## CuZnSn4O10 in Amm2
PBEsol results
remark: doubtful: the gap is so narrow that the bands may be inverted
CBM effective mass: 0.23 m_e

## Li2SbNbO6 in P4/mmm
SCAN results
CBM effective mass: 0.27 m_e

## cubic strontium hafnate, external pressure of 6 GPa
LDA results
CBM effective mass: 0.45 m_e

## indium monofluoride (InF), freestanding sheet
vdW-DF-cx results
CBM effective mass: 0.46 m_e

## trigonal Ga₂InP₃ in P3m1, trigonal, +0.5% biaxial strain parallel to (0001)
PBEsol results
CBM effective mass: 0.09 m_e

## monoclinic silver tellurite (Ag₂TeO₃) in C2/m, monoclinic
PBEsol results
CBM effective mass: 1.02 m_e

## tetragonal HZO (HfZrO₄) in P4̄m2, tetragonal, [110] axis strained uniaxially by -1.6%
r2SCAN results
CBM effective mass: 0.93 m_e

## rhombohedral GeSi₇ in R3m, rhombohedral, -0.75% biaxial strain parallel to (0001)
PBEsol results
CBM effective mass: 0.26 m_e

## InGa2AlO6 in Cm, -3% uniaxial strain along [100]
PBE results
CBM effective mass: 0.25 m_e

## tetragonal Sn₃CdO₄ in P4mm, tetragonal
LDA results
CBM effective mass: 0.92 m_e

## monoclinic TiSn₂GeS₄Se₄ in C2, monoclinic
r2SCAN results
CBM effective mass: 0.89 m_e

## tetragonal TiHfSr₂O₆ in I4/m, tetragonal, +3.6% biaxial strain parallel to (001)
PBEsol results
CBM effective mass: 0.72 m_e